Relaxed structures from a DFT study of W substituting for Si at the coincidence interface of tetragonal MoSi2(110) with Ti-terminated TiN(111)

They can include metastable forms and reference structures, such as a clean host or a free molecule. Learned potentials proposed many of the starting structures, and made any amorphous part.

A periodic cell (Mo24N27Si47Ti36W), relaxed in r2SCAN with the first 30 atoms held:
135
Lattice="9.0347 0 0 4.4959 7.8367 0 1.122 0.6498 23.1592" pbc="T T T"
N 4.575 0.824 18.735
N 7.619 0.826 18.731
N 10.599 6.022 18.735
N 1.582 0.815 18.808
N 3.077 3.427 18.798
N 6.093 3.426 18.796
N 9.101 3.43 18.808
N 4.576 6.045 18.796
N 7.597 6.046 18.795
Ti 10.593 7.781 19.708
Ti 4.598 2.538 19.904
Ti 7.581 2.529 19.942
Ti 9.111 5.201 19.949
Ti 12.098 5.189 19.904
Ti 7.618 7.779 19.949
Ti 13.574 7.781 19.942
Ti 10.602 2.553 20.034
Ti 6.102 5.18 20.008
Si 3.794 1.314 22.154
Si 8.425 1.292 22.162
Si 6.063 2.586 22.18
Si 10.635 5.101 22.154
Si 12.868 6.437 22.18
Si 8.304 6.455 22.191
Mo 10.596 7.782 22.228
Mo 3.839 3.869 22.322
Mo 8.341 3.868 22.303
Mo 6.079 7.775 22.303
Si 10.629 2.568 22.502
Si 6.068 5.16 22.481
Mo 3.833 1.233 1.334
Si 6.09 2.546 1.339
Si 8.336 3.852 1.34
Mo 10.591 5.163 1.334
Si 3.819 6.467 1.339
Si 8.346 6.471 1.291
Si 6.07 7.765 1.34
Si 10.579 7.764 1.286
Mo 8.332 1.23 1.374
Si 1.595 2.56 1.411
Si 3.803 3.839 1.401
Mo 6.095 5.167 1.376
Si 2.708 0.574 3.602
Si 7.21 0.571 3.609
Si 4.934 1.862 3.6
Si 9.448 1.867 3.618
Mo 2.687 3.184 3.62
Mo 7.202 3.18 3.613
Si 4.959 4.5 3.624
Si 9.468 4.502 3.603
Si 7.188 5.792 3.619
Si 11.693 5.792 3.6
Mo 4.929 7.103 3.613
Mo 9.447 7.1 3.601
Mo 3.807 1.21 5.866
Mo 8.323 1.206 5.867
Si 6.072 2.529 5.862
Si 10.596 2.524 5.865
Si 3.799 3.82 5.882
Si 8.302 3.819 5.877
Mo 6.061 5.131 5.87
Mo 10.573 5.127 5.867
Si 8.319 6.438 5.852
Si 12.845 6.434 5.862
Si 6.038 7.727 5.876
Si 10.541 7.725 5.854
Si 7.2 0.548 8.061
Si 2.663 0.557 8.14
Si 4.927 1.844 8.133
Si 9.433 1.846 8.089
Mo 2.687 3.169 8.097
Mo 7.169 3.165 8.137
Si 9.445 4.446 8.144
Si 11.686 5.766 8.137
Mo 4.915 7.053 8.14
Mo 9.411 7.061 8.111
Si 4.921 4.46 8.162
Si 7.166 5.761 8.168
Si 10.558 7.709 10.163
Mo 3.812 1.178 10.347
Mo 8.269 1.162 10.281
Si 3.743 3.784 10.437
Si 8.28 3.799 10.42
Mo 6.019 5.077 10.401
Mo 10.556 5.108 10.361
Si 6.019 7.66 10.419
Si 6.081 2.442 10.488
W 10.512 2.417 10.466
Si 8.327 6.433 10.497
Si 12.791 6.461 10.489
Ti 10.622 7.818 12.642
Ti 4.639 2.615 12.731
Ti 7.616 2.586 12.742
Ti 9.092 5.188 12.741
Ti 12.177 5.19 12.743
Ti 7.588 7.793 12.726
Ti 13.635 7.807 12.741
Ti 10.69 2.629 12.93
Ti 6.123 5.211 12.929
N 3.145 1.686 13.915
N 6.119 1.718 13.876
N 9.133 1.714 13.908
N 4.609 4.321 13.94
N 7.628 4.311 13.929
N 10.624 4.38 13.922
N 9.112 6.933 13.861
N 12.132 6.932 13.871
N 6.1 6.96 13.929
Ti 1.601 0.816 15.136
Ti 4.622 0.836 15.053
Ti 7.627 0.839 15.051
Ti 6.112 3.437 15.119
Ti 3.12 3.464 15.13
Ti 9.104 3.462 15.136
Ti 4.59 6.071 15.119
Ti 7.619 6.071 15.122
Ti 10.625 6.072 15.058
N 4.594 2.57 16.342
N 7.623 2.568 16.344
N 9.114 5.178 16.344
N 12.119 5.179 16.344
N 7.595 7.804 16.344
N 10.611 7.799 16.304
N 13.624 7.808 16.344
N 10.625 2.574 16.362
N 6.103 5.186 16.372
Ti 6.108 1.709 17.54
Ti 9.08 6.908 17.541
Ti 12.127 6.917 17.539
Ti 3.094 1.695 17.592
Ti 9.109 1.692 17.599
Ti 4.599 4.312 17.619
Ti 7.594 4.307 17.633
Ti 10.615 4.307 17.594
Ti 6.085 6.912 17.633

A slab (Mo24N27Si47Ti36W, net moment 5.3 μB), relaxed in r2SCAN with the first 30 atoms held:
135
Lattice="9.0347 0 0 4.4959 7.8367 0 0 0 33.79" pbc="T T F"
N 1.582 0.814 12.535
N 4.575 0.823 12.461
N 7.62 0.825 12.458
N 3.077 3.426 12.525
N 6.094 3.425 12.522
N 9.102 3.429 12.535
N 4.577 6.044 12.522
N 7.598 6.045 12.522
N 10.599 6.021 12.461
Ti 10.594 7.78 13.434
Ti 4.599 2.537 13.63
Ti 3.063 5.188 13.63
Ti 7.581 2.528 13.669
Ti 6.103 5.179 13.734
Ti 9.111 5.2 13.676
Ti 4.539 7.78 13.669
Ti 7.618 7.778 13.676
Ti 1.567 2.552 13.761
Si 3.794 1.313 15.881
Si 8.425 1.291 15.889
Si 6.064 2.585 15.906
Si 10.635 5.1 15.881
Si 3.833 6.436 15.906
Si 8.305 6.454 15.917
Mo 3.84 3.868 16.049
Mo 8.342 3.867 16.03
Mo 6.08 7.774 16.03
Mo 10.596 7.781 15.954
Si 1.594 2.567 16.229
Si 6.069 5.159 16.208
Ti 1.579 2.559 6.502
Ti 4.592 2.563 6.504
Ti 7.603 2.562 6.503
Ti 3.082 5.17 6.504
Ti 6.09 5.172 6.505
Ti 9.098 5.17 6.503
Ti 4.579 7.781 6.503
Ti 7.586 7.781 6.503
Ti 10.6 7.784 6.504
N 3.084 1.689 7.61
N 6.099 1.69 7.606
N 9.113 1.689 7.611
N 4.586 4.3 7.612
N 7.597 4.3 7.613
N 10.608 4.297 7.61
N 6.084 6.913 7.613
N 9.094 6.911 7.607
N 12.109 6.911 7.606
Ti 1.583 0.816 8.828
Ti 4.592 0.818 8.804
Ti 7.609 0.818 8.804
Ti 3.081 3.429 8.822
Ti 6.093 3.43 8.821
Ti 9.104 3.43 8.828
Ti 4.581 6.041 8.821
Ti 7.59 6.04 8.821
Ti 10.603 6.038 8.804
N 10.598 7.782 10.044
N 1.576 2.557 10.074
N 4.58 2.564 10.066
N 7.611 2.565 10.068
N 3.078 5.159 10.066
N 6.091 5.172 10.086
N 9.097 5.159 10.066
N 4.586 7.787 10.067
N 7.576 7.786 10.066
Ti 3.087 1.688 11.317
Ti 6.101 1.704 11.27
Ti 9.103 1.684 11.323
Ti 4.595 4.305 11.336
Ti 10.609 4.3 11.317
Ti 9.075 6.9 11.271
Ti 12.122 6.907 11.27
Ti 7.588 4.3 11.351
Ti 6.08 6.904 11.351
Si 2.71 0.593 18.235
Si 7.219 0.592 18.183
Mo 4.968 1.897 18.224
Si 7.223 3.209 18.236
Si 9.472 4.518 18.235
Mo 11.726 5.827 18.224
Si 4.952 7.131 18.236
Si 9.48 7.135 18.188
Mo 9.467 1.894 18.268
Si 2.727 3.223 18.306
Si 4.937 4.503 18.295
Mo 7.229 5.831 18.265
Si 3.853 1.252 20.508
Si 8.357 1.251 20.522
Si 1.559 2.547 20.524
Si 6.083 2.544 20.502
Mo 3.83 3.862 20.514
Mo 8.347 3.862 20.509
Si 6.099 5.176 20.524
Si 10.612 5.181 20.508
Si 3.807 6.472 20.502
Si 8.338 6.473 20.517
Mo 6.078 7.78 20.509
Mo 10.596 7.781 20.5
Si 2.702 0.59 22.781
Si 7.219 0.592 22.771
Mo 4.96 1.911 22.766
Mo 9.482 1.903 22.771
Si 2.713 3.215 22.769
Si 7.228 3.211 22.775
Si 4.949 4.51 22.79
Si 9.466 4.512 22.781
Mo 7.212 5.821 22.767
Mo 11.735 5.813 22.766
Si 4.956 7.133 22.775
Si 9.483 7.136 22.766
Si 3.852 1.251 25.049
Si 8.37 1.259 25.049
Mo 8.355 3.863 25.015
Si 10.611 5.181 25.049
Si 8.332 6.47 25.032
Mo 6.082 7.787 25.015
Mo 10.598 7.782 24.995
Si 6.095 2.548 25.083
Si 1.572 2.555 25.067
Mo 3.844 3.87 25.052
Si 6.113 5.185 25.055
Si 3.817 6.48 25.083
Mo 4.973 1.896 27.221
Mo 9.487 1.906 27.194
Mo 7.221 5.827 27.203
Mo 11.728 5.832 27.221
Si 9.497 7.144 27.228
Si 2.674 0.601 27.291
Si 7.221 0.594 27.262
Si 9.46 4.482 27.292
Si 7.263 3.228 27.427
W 4.947 4.509 27.379
Si 4.988 7.155 27.427
Si 2.719 3.219 27.462

A slab (Mo24N27Si47Ti36W, net moment 5.3 μB), relaxed in r2SCAN with the first 30 atoms held:
135
Lattice="9.0347 0 0 4.4959 7.8367 0 0 0 33.79" pbc="T T F"
N 1.582 0.814 12.535
N 4.575 0.823 12.461
N 7.62 0.825 12.458
N 3.077 3.426 12.525
N 6.094 3.425 12.522
N 9.102 3.429 12.535
N 4.577 6.044 12.522
N 7.598 6.045 12.522
N 10.599 6.021 12.461
Ti 10.594 7.78 13.434
Ti 4.599 2.537 13.63
Ti 3.063 5.188 13.63
Ti 7.581 2.528 13.669
Ti 6.103 5.179 13.734
Ti 9.111 5.2 13.676
Ti 4.539 7.78 13.669
Ti 7.618 7.778 13.676
Ti 1.567 2.552 13.761
Si 3.794 1.313 15.881
Si 8.425 1.291 15.889
Si 6.064 2.585 15.906
Si 10.635 5.1 15.881
Si 3.833 6.436 15.906
Si 8.305 6.454 15.917
Mo 3.84 3.868 16.049
Mo 8.342 3.867 16.03
Mo 6.08 7.774 16.03
Mo 10.596 7.781 15.954
Si 1.594 2.567 16.229
Si 6.069 5.159 16.208
Ti 1.579 2.559 6.502
Ti 4.592 2.563 6.504
Ti 7.602 2.562 6.503
Ti 3.082 5.17 6.504
Ti 6.09 5.171 6.504
Ti 9.098 5.17 6.503
Ti 4.579 7.781 6.503
Ti 7.586 7.781 6.503
Ti 10.6 7.784 6.504
N 3.084 1.689 7.609
N 6.098 1.69 7.606
N 9.113 1.69 7.61
N 4.586 4.3 7.612
N 7.597 4.3 7.613
N 10.608 4.297 7.609
N 6.084 6.913 7.613
N 9.094 6.911 7.607
N 12.109 6.911 7.606
Ti 1.583 0.816 8.827
Ti 4.592 0.818 8.804
Ti 7.609 0.818 8.804
Ti 3.081 3.428 8.822
Ti 6.093 3.43 8.821
Ti 9.105 3.43 8.827
Ti 4.581 6.041 8.821
Ti 7.59 6.04 8.821
Ti 10.603 6.038 8.804
N 10.598 7.782 10.044
N 1.576 2.557 10.074
N 4.581 2.565 10.066
N 7.611 2.565 10.067
N 3.078 5.159 10.066
N 6.091 5.172 10.086
N 9.097 5.159 10.066
N 4.586 7.787 10.068
N 7.576 7.786 10.066
Ti 3.087 1.688 11.316
Ti 6.101 1.703 11.27
Ti 9.103 1.684 11.323
Ti 4.594 4.305 11.335
Ti 10.609 4.3 11.316
Ti 9.075 6.9 11.271
Ti 12.122 6.907 11.27
Ti 7.588 4.3 11.351
Ti 6.08 6.905 11.351
Si 2.709 0.593 18.233
Si 7.218 0.591 18.18
Mo 4.967 1.898 18.227
Si 7.223 3.21 18.235
Si 9.471 4.517 18.233
Mo 11.727 5.825 18.227
Si 4.953 7.13 18.235
Si 9.479 7.134 18.186
Mo 9.467 1.894 18.269
Si 2.727 3.223 18.305
Si 4.937 4.503 18.296
Mo 7.229 5.83 18.268
Si 3.852 1.249 20.502
Si 8.355 1.25 20.513
Si 1.557 2.545 20.525
Si 6.082 2.541 20.498
Mo 3.829 3.861 20.524
Mo 8.346 3.86 20.511
Si 6.101 5.177 20.528
Si 10.609 5.181 20.502
Si 3.805 6.473 20.498
Si 8.337 6.472 20.518
Mo 6.076 7.78 20.511
Mo 10.592 7.778 20.497
Si 2.7 0.603 22.782
Si 7.208 0.585 22.768
Mo 4.973 1.895 22.762
Mo 9.469 1.895 22.774
Si 2.71 3.213 22.779
Si 7.217 3.215 22.769
Si 4.949 4.509 22.785
Si 9.476 4.502 22.782
Mo 7.215 5.822 22.778
Mo 11.728 5.831 22.762
Si 4.955 7.12 22.769
Si 9.475 7.131 22.768
Mo 3.827 3.859 25.037
Mo 8.325 3.864 25.018
Mo 6.069 7.758 25.018
Mo 10.597 7.781 25.029
Si 3.884 1.235 25.062
Si 8.329 1.234 25.06
Si 6.073 2.546 25.076
Si 6.096 5.173 25.051
Si 10.614 5.214 25.062
Si 3.805 6.461 25.076
Si 8.33 6.467 25.067
W 1.566 2.55 25.236
Mo 4.963 1.889 27.223
Mo 7.209 5.818 27.184
Mo 11.718 5.825 27.223
Si 7.164 0.559 27.342
Mo 9.455 1.886 27.283
Si 7.225 3.235 27.34
Si 4.94 4.504 27.306
Si 4.977 7.117 27.34
Si 2.676 0.593 27.351
Si 9.456 4.486 27.351
Si 9.478 7.132 27.355
Si 2.77 3.247 27.507

A slab (Mo24N27Si47Ti36W, net moment 1.7 μB), relaxed in r2SCAN with the first 30 atoms held:
135
Lattice="9.0347 0 0 4.4959 7.8367 0 0 0 33.79" pbc="T T F"
N 1.582 0.814 12.535
N 4.575 0.823 12.461
N 7.62 0.825 12.458
N 3.077 3.426 12.525
N 6.094 3.425 12.522
N 9.102 3.429 12.535
N 4.577 6.044 12.522
N 7.598 6.045 12.522
N 10.599 6.021 12.461
Ti 10.594 7.78 13.434
Ti 4.599 2.537 13.63
Ti 3.063 5.188 13.63
Ti 7.581 2.528 13.669
Ti 6.103 5.179 13.734
Ti 9.111 5.2 13.676
Ti 4.539 7.78 13.669
Ti 7.618 7.778 13.676
Ti 1.567 2.552 13.761
Si 3.794 1.313 15.881
Si 8.425 1.291 15.889
Si 6.064 2.585 15.906
Si 10.635 5.1 15.881
Si 3.833 6.436 15.906
Si 8.305 6.454 15.917
Mo 3.84 3.868 16.049
Mo 8.342 3.867 16.03
Mo 6.08 7.774 16.03
Mo 10.596 7.781 15.954
Si 1.594 2.567 16.229
Si 6.069 5.159 16.208
W 1.705 0.851 4.616
Ti 1.582 2.475 6.502
Ti 4.564 2.549 6.469
Ti 7.611 2.553 6.478
Ti 3.086 5.169 6.493
Ti 6.084 5.189 6.475
Ti 9.095 5.168 6.496
Ti 4.656 7.826 6.488
Ti 7.514 7.826 6.512
Ti 10.601 7.787 6.493
N 6.096 1.697 7.58
N 9.107 1.686 7.648
N 4.59 4.295 7.586
N 7.589 4.297 7.588
N 10.611 4.324 7.591
N 9.121 6.899 7.592
N 12.094 6.903 7.582
N 3.085 1.691 7.665
N 6.076 6.909 7.654
Ti 4.608 0.812 8.799
Ti 7.596 0.81 8.794
Ti 3.082 3.446 8.816
Ti 6.092 3.43 8.803
Ti 9.104 3.443 8.818
Ti 4.567 6.036 8.81
Ti 7.601 6.033 8.813
Ti 10.607 6.039 8.803
Ti 1.579 0.816 8.906
N 10.598 7.783 10.044
N 1.575 2.565 10.081
N 4.581 2.566 10.059
N 7.609 2.567 10.059
N 3.079 5.159 10.067
N 6.09 5.17 10.078
N 9.097 5.159 10.063
N 4.578 7.783 10.073
N 7.582 7.781 10.073
Ti 3.09 1.691 11.319
Ti 6.102 1.707 11.269
Ti 9.1 1.688 11.326
Ti 4.596 4.305 11.333
Ti 7.588 4.3 11.347
Ti 10.608 4.294 11.31
Ti 9.071 6.902 11.264
Ti 12.126 6.909 11.262
Ti 6.08 6.9 11.353
Si 2.711 0.594 18.238
Si 7.219 0.593 18.184
Mo 4.968 1.898 18.22
Si 7.223 3.209 18.237
Si 9.473 4.518 18.237
Mo 11.727 5.826 18.22
Si 4.952 7.13 18.237
Si 9.479 7.134 18.19
Mo 9.466 1.894 18.265
Si 2.726 3.223 18.306
Si 4.939 4.505 18.298
Mo 7.23 5.832 18.262
Si 3.854 1.253 20.507
Si 8.355 1.25 20.52
Si 1.562 2.549 20.526
Si 6.084 2.544 20.505
Mo 3.831 3.863 20.512
Mo 8.347 3.865 20.505
Si 6.1 5.177 20.527
Si 10.613 5.182 20.507
Si 3.808 6.473 20.505
Si 8.338 6.473 20.522
Mo 6.08 7.78 20.505
Mo 10.595 7.781 20.492
Si 2.705 0.593 22.772
Si 7.214 0.589 22.772
Mo 4.97 1.898 22.757
Mo 9.477 1.9 22.751
Si 2.717 3.217 22.798
Si 7.222 3.211 22.783
Si 4.952 4.512 22.78
Si 9.469 4.513 22.772
Mo 7.21 5.82 22.772
Mo 11.728 5.829 22.757
Si 4.953 7.129 22.783
Si 9.479 7.134 22.777
Si 8.357 1.252 25.033
Si 1.57 2.553 25.028
Mo 3.805 3.848 24.97
Mo 8.354 3.859 24.999
Mo 6.079 7.788 24.999
Mo 10.594 7.78 25.012
Si 3.858 1.26 25.062
Si 6.064 2.58 25.089
Si 6.081 5.166 25.101
Si 10.622 5.182 25.061
Si 3.829 6.438 25.089
Si 8.316 6.46 25.065
Mo 4.988 1.891 27.232
Mo 9.501 1.914 27.157
Si 2.725 3.222 27.231
Mo 7.202 5.816 27.223
Mo 11.731 5.848 27.232
Si 9.48 7.135 27.25
Si 2.675 0.605 27.262
Si 7.254 0.612 27.264
Si 7.278 3.194 27.298
Si 9.464 4.482 27.262
Si 4.966 7.186 27.298

A slab (Mo24N27Si47Ti36W, net moment 3.1 μB), relaxed in r2SCAN with the first 30 atoms held:
135
Lattice="9.0347 0 0 4.4959 7.8367 0 0 0 33.79" pbc="T T F"
N 1.582 0.814 12.535
N 4.575 0.823 12.461
N 7.62 0.825 12.458
N 3.077 3.426 12.525
N 6.094 3.425 12.522
N 9.102 3.429 12.535
N 4.577 6.044 12.522
N 7.598 6.045 12.522
N 10.599 6.021 12.461
Ti 10.594 7.78 13.434
Ti 4.599 2.537 13.63
Ti 3.063 5.188 13.63
Ti 7.581 2.528 13.669
Ti 6.103 5.179 13.734
Ti 9.111 5.2 13.676
Ti 4.539 7.78 13.669
Ti 7.618 7.778 13.676
Ti 1.567 2.552 13.761
Si 3.794 1.313 15.881
Si 8.425 1.291 15.889
Si 6.064 2.585 15.906
Si 10.635 5.1 15.881
Si 3.833 6.436 15.906
Si 8.305 6.454 15.917
Mo 3.84 3.868 16.049
Mo 8.342 3.867 16.03
Mo 6.08 7.774 16.03
Mo 10.596 7.781 15.954
Si 1.594 2.567 16.229
Si 6.069 5.159 16.208
W 4.591 4.303 4.653
Ti 1.598 2.57 6.473
Ti 4.591 2.629 6.519
Ti 7.585 2.576 6.475
Ti 3.139 5.137 6.519
Ti 6.033 5.138 6.521
Ti 9.1 5.162 6.493
Ti 4.582 7.759 6.475
Ti 7.58 7.787 6.493
Ti 10.606 7.787 6.496
N 3.059 1.69 7.599
N 6.125 1.69 7.594
N 9.113 1.689 7.566
N 7.61 4.278 7.602
N 10.597 4.275 7.599
N 6.072 6.935 7.602
N 9.093 6.911 7.588
N 12.122 6.934 7.594
N 4.588 4.301 7.75
Ti 1.576 0.822 8.807
Ti 4.592 0.822 8.787
Ti 7.619 0.824 8.785
Ti 3.063 3.418 8.849
Ti 6.113 3.417 8.849
Ti 9.106 3.42 8.807
Ti 7.589 6.039 8.806
Ti 10.607 6.036 8.787
Ti 4.58 6.065 8.849
N 10.6 7.783 10.035
N 1.572 2.554 10.08
N 4.58 2.559 10.074
N 7.616 2.563 10.072
N 3.073 5.162 10.074
N 6.096 5.175 10.095
N 9.098 5.157 10.056
N 4.587 7.793 10.072
N 7.574 7.788 10.056
Ti 3.088 1.683 11.316
Ti 6.099 1.7 11.27
Ti 9.102 1.683 11.309
Ti 4.595 4.306 11.34
Ti 10.605 4.303 11.316
Ti 9.076 6.901 11.26
Ti 12.117 6.907 11.27
Ti 7.591 4.303 11.352
Ti 6.083 6.905 11.352
Si 2.711 0.594 18.237
Si 7.219 0.593 18.184
Mo 4.968 1.899 18.221
Si 7.223 3.209 18.237
Si 9.473 4.518 18.237
Mo 11.727 5.826 18.221
Si 4.952 7.131 18.237
Si 9.48 7.135 18.189
Mo 9.466 1.894 18.266
Si 2.726 3.223 18.306
Si 4.939 4.505 18.298
Mo 7.23 5.832 18.262
Si 3.855 1.253 20.507
Si 8.356 1.251 20.52
Si 1.563 2.549 20.526
Si 6.084 2.545 20.505
Mo 3.832 3.864 20.512
Mo 8.348 3.865 20.505
Si 6.101 5.178 20.527
Si 10.614 5.182 20.507
Si 3.809 6.473 20.505
Si 8.339 6.474 20.522
Mo 6.081 7.78 20.505
Mo 10.596 7.781 20.492
Si 2.706 0.594 22.772
Si 7.215 0.59 22.772
Mo 4.971 1.899 22.757
Mo 9.478 1.901 22.751
Si 2.718 3.218 22.798
Si 7.223 3.212 22.783
Si 4.953 4.513 22.78
Si 9.47 4.514 22.772
Mo 7.211 5.821 22.773
Mo 11.729 5.83 22.757
Si 4.954 7.13 22.783
Si 9.48 7.135 22.777
Si 8.359 1.253 25.033
Si 1.571 2.554 25.028
Mo 3.806 3.849 24.97
Mo 8.356 3.861 25
Mo 6.08 7.79 25
Mo 10.595 7.781 25.012
Si 3.86 1.262 25.061
Si 6.066 2.581 25.089
Si 6.082 5.167 25.101
Si 10.623 5.183 25.061
Si 3.831 6.439 25.089
Si 8.317 6.462 25.065
Mo 4.99 1.892 27.232
Mo 9.503 1.916 27.157
Si 2.727 3.224 27.231
Mo 7.204 5.817 27.223
Mo 11.733 5.85 27.232
Si 9.482 7.136 27.25
Si 2.677 0.606 27.262
Si 7.255 0.614 27.264
Si 7.279 3.195 27.298
Si 9.466 4.483 27.262
Si 4.967 7.187 27.298
